First-principles data

According to MACE-MPA-0 (machine-learned potential), a neutral As vacancy in In4NP2As (Amm2) (32-atom cell, from the pure elements) has a formation energy of 1.2 eV.
At the r2SCAN meta-GGA level, the neutral Ti vacancy (V_Ti) in TiMo5Al2 (P-4m2) (32-atom simulation cell, with respect to the elemental phases) shows a formation energy of 4.0 eV.
According to r2SCAN+D3(BJ)-ATM, a neutral Sc vacancy (site 1 of 2) in Sc3SiSe2 (C2/c) (36-atom cell, from the pure elements) (remark: doubtful: it includes the strain energy of another functional's geometry) has a formation energy of 3.1 eV.
At the r2SCAN meta-GGA level, a neutral Cu vacancy in AgCuNiSn (P21/m) (32-atom cell, from the pure elements) shows a formation energy of 0.0 eV.
At the PET-OMAD-S (machine-learned potential) level, a neutral Cd-on-Zn antisite (Cd_Zn) in Cd2HgZnTe4 (Pmm2) (32-atom simulation cell, with respect to the elemental phases) shows a formation energy of 0.0 eV.
At the r2SCAN+D3(BJ) level, a neutral S vacancy in HfSnS2Te2 (P-3m1) (24-atom cell, from the pure elements) shows a formation energy of 2.1 eV.
At the PET-OMAD-S (machine-learned potential) level, neutral H in an interstitial position (H_i) in W2TiMoS8 (P3m1) (48-atom simulation cell, with respect to the elemental phases) (remark: doubtful: it includes the strain energy of another functional's geometry) shows a formation energy of -0.1 eV.
At the MS1 level, a neutral Al-on-Nb antisite (Al_Nb) in NbWAlC (P-3m1) (32-atom simulation cell, with respect to the elemental phases) (remark: doubtful: it includes the strain energy of another functional's geometry) shows a formation energy of 1.5 eV.
According to HSE06 hybrid DFT, the neutral Al vacancy (V_Al) (next to 2 As and 2 Sb) in In2Al2AsSb3 (P1) (32-atom simulation cell, with respect to the elemental phases) (remark: doubtful: it includes the strain energy of another functional's geometry) has a formation energy of 3.7 eV.
At the DFT (PBEsol) level, neutral H in an interstitial position (H_i) in V2TaNb2C5 (C2/m) (30-atom simulation cell, with respect to the elemental phases) shows a formation energy of 1.3 eV.
According to PET-OMat-S (machine-learned potential), a neutral P interstitial in In6PAs3Sb2 (P-4m2) (24-atom cell, from the pure elements) has a formation energy of 1.8 eV.
At the PET-OMat-S (machine-learned potential) level, the neutral Mg vacancy (V_Mg) (site 1 of 2) in Mg2IrCuO6 (R3) (40-atom simulation cell, with respect to the elemental phases) shows a formation energy of 6.4 eV.
According to HSE06 hybrid DFT, a neutral Ti-on-Pb antisite (Ti_Pb) (site 1 of 3) in Pb3Hf2TiO9 (P3m1) (30-atom simulation cell, with respect to the elemental phases) (remark: doubtful: it includes the strain energy of another functional's geometry) has a formation energy of -1.2 eV.
According to DFT (PBEsol), a neutral Rh self-interstitial (Rh_i) in SrRh2P2 (P3_221) (30-atom simulation cell, with respect to the elemental phases) has a formation energy of 1.2 eV.
At the r2SCAN meta-GGA level, the neutral Ba vacancy (V_Ba) (next to 4 Br and 2 Ge) in Ba4GeBr4 (C2/m) (27-atom simulation cell, with respect to the elemental phases) shows a formation energy of 3.0 eV.
According to PET-OMAD-S (machine-learned potential), the neutral Ti vacancy (Vac_Ti) (site 3 of 4) in Ti9VSi6 (P312) (32-atom simulation cell, with respect to the elemental phases) has a formation energy of 3.0 eV.
According to r2SCAN+D4, a neutral Br vacancy (site 2 of 2) in Cu2HgBr3I (Cm) (35-atom cell, from the pure elements) (remark: doubtful: it includes the strain energy of another functional's geometry) has a formation energy of 1.9 eV.
According to MACE-MPA-0 (machine-learned potential), a neutral W-on-Mo antisite (W_Mo) in WMoCuAl5 (P4/mmm) (32-atom simulation cell, with respect to the elemental phases) has a formation energy of 0.5 eV.
According to DFT (PBEsol), the neutral Mo vacancy (V_Mo) in HfTiMoPd (P4mm) (32-atom simulation cell, with respect to the elemental phases) has a formation energy of 2.3 eV.
At the r2SCAN meta-GGA level, the neutral Mo vacancy (V_Mo) (site 1 of 4) in Zr4Mo4CN7 (Pm) (32-atom simulation cell, with respect to the elemental phases) shows a formation energy of 0.1 eV.
At the HSE06 hybrid DFT level, a neutral P-on-Al antisite (P_Al) (next to 4 P) in InAl3P2As2 (P3m1) (32-atom simulation cell, with respect to the elemental phases) (remark: doubtful: it includes the strain energy of another functional's geometry) shows a formation energy of 3.3 eV.
At the HSE06 hybrid DFT level, a neutral P self-interstitial (P_i) in Ga3AlP3Sb (Pmm2) (32-atom simulation cell, with respect to the elemental phases) (remark: doubtful: it includes the strain energy of another functional's geometry) shows a formation energy of 3.4 eV.
At the SevenNet-0 (machine-learned potential) level, the neutral Cr vacancy (V_Cr) in Ta2CrB6 (P6/mmm) (36-atom simulation cell, with respect to the elemental phases) shows a formation energy of 1.2 eV.
According to optB88-vdW, the neutral Ti vacancy (V_Ti) (10-fold site) in Ti2RhNiSb2 (R3m) (24-atom simulation cell, with respect to the elemental phases) (remark: doubtful: it includes the strain energy of another functional's geometry) has a formation energy of -0.4 eV.